| compound | case | theory | remark | result |
|---|---|---|---|---|
| reaction Ru(cod)(CO)3* → Ru(CO)3* + cod* on Ru(0001) precovered with 7.5 CO per nm² | 1.59 nm² cell, cod: 1,5-cyclooctadiene | rev-vdW-DF2 | this method missed its lab check on clean surfaces' barriers; only an estimate, as no saddle converged | transition-state energy referenced to the vapor-phase reactant -1.09 eV; coverage-induced shift of the transition-state energy from its clean-surface value, both relative to the gas phase 0.82 eV |
| reaction Al(CH3CH(CH2)CH3)3* → Al(CH3CH(CH2)CH3)2* + CH3CH(CH2)CH3* on Al/Ni-terminated NiAl(110) precovered with 1.8 acac per nm² | 1.64 nm² cell, acac: acetylacetonate | RPBE//rev-vdW-DF2 | - | transition-state energy referenced to the vapor-phase reactant 1.98 eV; coverage-induced shift of the transition-state energy from its clean-surface value, both relative to the gas phase 1.12 eV |
| HCHO* → HCO* + H* on Mo(110) precovered with 10.7 F/nm² | 1.12 nm² cell | RPBE//rev-vdW-DF2 | the layer has a lower arrangement that the search missed; the layer rearranges into a higher form than its reference, and a lower one may exist; any barrier to entering the layer is left out | transition-state energy referenced to the vapor-phase reactant -0.78 eV |
| CH3OH* dissociation to CH2OH* and H* on Ir(111) with 1.9 preadsorbed methylcyclopentadienyl groups per nm² | 1.61 nm² cell | RPBE//rev-vdW-DF2 | any barrier to entering the layer is left out | transition-state energy referenced to the vapor-phase reactant 1.11 eV |
| CH3CH2OH* dissociation into CH2CH2OH* + H* on the Rh(111) surface at an acac coverage of 1.9 nm⁻² | 1.57 nm² cell, acac: acetylacetonate | rev-vdW-DF2 | this method missed its lab check on clean surfaces' barriers; any barrier to entering the layer is left out | transition-state energy referenced to the vapor-phase reactant -0.19 eV |
| reaction Cu(P(CH3)3)(acac)* → Cu(acac)* + P(CH3)3* on Al-terminated θ-CuAl2(001) precovered with 15.9 Al per nm² | 1.83 nm² cell, acac: acetylacetonate | RPBE//rev-vdW-DF2 | the top lies below the separated reactants or products | transition-state energy referenced to the vapor-phase reactant -0.82 eV |
| surface reaction SiH3CH3* → CH3* + SiH3* over Si-terminated tetragonal MoSi2(112) pre-covered by 16.9 Si atoms per square nanometre | 1.24 nm² cell | r²SCAN+rVV10//rev-vdW-DF2 | the same calculation in rev-vdW-DF2 missed its lab check on clean surfaces' barriers; the layer has a lower arrangement that the search missed; the surface itself rearranges; counts from the reactant's rearranged layer; the top may be too high, as its layer is in a higher form than the reactant's | transition-state energy referenced to the vapor-phase reactant 1.09 eV |
| H2* → 2 H* on Co/Si-terminated CoSi(100) with 8.5 Cl atoms per nm² preadsorbed | 1.17 nm² cell | r²SCAN+rVV10//rev-vdW-DF2 | the same calculation in rev-vdW-DF2 missed its lab check on clean surfaces' barriers; the surface itself rearranges; any barrier to entering the layer is left out; the slab's lower magnetic state isn't used | transition-state energy referenced to the vapor-phase reactant -0.12 eV |